Calculated properties

[Stillinger-Weber (force field)] Hg4STe3 [P3m1]: shear modulus (Hill average) = 15.89 GPa, Young's modulus (Hill average) = 42.88 GPa, elastic constant C11 = 70.20 GPa, elastic constant C12 = 38.48 GPa, elastic constant C13 = 34.12 GPa, elastic constant C33 = 73.29 GPa